First-principles data

compound	system	method	total intrinsic atomic orbital charge on the outer waters [e]
[Hf(HO2)2(OH)2(H2O)2] in water	pentagonal bipyramidal, singlet, ligand bound by 2 O and 1 OH, protonated at O and coordinated O; ligand, in any protonation state: peroxide	ωB97M-V/SMD//B3LYP-D4 with 12 explicit outer waters	0.10
aqueous species Fe(C3H4N2)2(H2O)4³⁺	octahedral, sextet, ligand bound by 2 ring N, protonated at ring N ×2; ligand, in any protonation state: imidazole	ωB97M-V/SMD//B3LYP-D4 with 12 explicit outer waters	0.77
[Ga(C2F3O2)(H2O)5]2+ cation in aqueous media	octahedral, singlet, ligand bound by 1 carboxyl O; ligand, in any protonation state: trifluoroacetate	ωB97M-V/SMD//B3LYP-D4 with 12 explicit outer waters	0.79
aqueous [WO2F3(H2O)]⁻ ion	singlet octahedral complex	ωB97M-V/SMD//B3LYP-D4 with 12 explicit outer waters	-0.10
[Ni(CN)(H2O)5]⁺ cation in water	octahedral, triplet, ligand bound by 1 C; ligand, in any protonation state: cyanide	ωB97M-V/SMD//B3LYP-D4 with 12 explicit outer waters	0.36
aqueous [Ni(NH2OH)2(H2O)4]²⁺	octahedral, triplet, ligand bound by 2 amine N, protonated at O on N ×2; ligand, in any protonation state: hydroxylamine	ωB97M-V/SMD//B3LYP-D4 with 12 explicit outer waters	0.45
[RuF3(OH)2(H2O)]2- (solvent: water)	octahedral, spin multiplicity 2	ωB97M-V/SMD//B3LYP-D4 with 12 explicit outer waters	-0.55
[Cu(NH3)5]2+ cation in aqueous media	square pyramidal, doublet	ωB97M-V/SMD//B3LYP-D4 with 12 explicit outer waters	0.18
[Pt(C6H5N3)(H2O)3]2+ cation in aqueous media	square planar, singlet, ligand bound by 1 ring N, protonated at ring N; ligand, in any protonation state: benzotriazole	ωB97M-V/SMD//B3LYP-D4 with 12 explicit outer waters	0.64
[CeF(OH)(H2O)6]⁺ cation in water	dodecahedral, doublet	ωB97M-V/SMD//B3LYP-D4 with 12 explicit outer waters	0.21
[HfCl(OH)3(H2O)2] in water	singlet octahedral complex	ωB97M-V/SMD//B3LYP-D4 with 12 explicit outer waters	0.15
aqueous [VO2F(OH)]⁻ ion	tetrahedral, spin multiplicity 1	ωB97M-V/SMD//B3LYP-D4 with 12 explicit outer waters	-0.16
[CrF(OH)(H2O)4]⁺ cation in water	octahedrally coordinated, quartet spin state	ωB97M-V/SMD//B3LYP-D4 with 12 explicit outer waters	0.34
aqueous [Zn(C2H4O7P2)(H2O)4]²⁻	octahedral, singlet, ligand bound by 2 phosphoryl O, protonated at alcohol O; ligand, in any protonation state: 1-hydroxyethane-1,1-diphosphonate	ωB97M-V/SMD//B3LYP-D4 with 12 explicit outer waters	-0.53
aqueous [Co(C2H3N)(H2O)5]²⁺	octahedral, quartet, ligand bound by 1 N; ligand, in any protonation state: acetonitrile	ωB97M-V/SMD//B3LYP-D4 with 12 explicit outer waters	0.46
[In(C4H5NO4)(H2O)3]⁺ cation in water	octahedral, singlet, ligand bound by 1 amine N and 2 carboxyl O; ligand, in any protonation state: L-aspartate	ωB97M-V/SMD//B3LYP-D4 with 12 explicit outer waters	0.44
[Zn(C2H2O2S)(H2O)4] in water	octahedral, singlet, ligand bound by 1 carboxyl O and 1 thiol S; ligand, in any protonation state: thioglycolate	ωB97M-V/SMD//B3LYP-D4 with 12 explicit outer waters	0.03
[SbCl2(OH)(H2O)] in water	four-coordinate seesaw, total spin 0	ωB97M-V/SMD//B3LYP-D4 with 12 explicit outer waters	0.04
[As(C4H4O6)(OH)] in water	trigonal pyramidal, singlet, ligand bound by 1 alcohol O and 1 carboxyl O, protonated at alcohol O and carboxyl O; ligand, in any protonation state: L-tartrate	ωB97M-V/SMD//B3LYP-D4 with 12 explicit outer waters	0.03
[Al(C6H4O2)(H2O)4]⁺ cation in water	octahedral, singlet, ligand bound by 2 phenolic O; ligand, in any protonation state: catecholate	ωB97M-V/SMD//B3LYP-D4 with 12 explicit outer waters	0.41
[VCl(OH)(H2O)4]⁺ cation in water	octahedral coordination, spin triplet	ωB97M-V/SMD//B3LYP-D4 with 12 explicit outer waters	0.43
[TiO(H3PO4)(H2O)4]2+ cation in aqueous media	octahedral, singlet, ligand bound by 1 phosphoryl O, protonated at phosphoryl O ×3; ligand, in any protonation state: phosphate	ωB97M-V/SMD//B3LYP-D4 with 12 explicit outer waters	0.88
aqueous species Cr(NH3)(H2O)5³⁺	octahedrally coordinated, quartet spin state	ωB97M-V/SMD//B3LYP-D4 with 12 explicit outer waters	0.88
[MoO2(C7H5O3)(OH)(H2O)] in water	octahedral, singlet, ligand bound by 1 carboxyl O and 1 phenolic O, protonated at carboxyl O; ligand, in any protonation state: salicylate	ωB97M-V/SMD//B3LYP-D4 with 12 explicit outer waters	0.24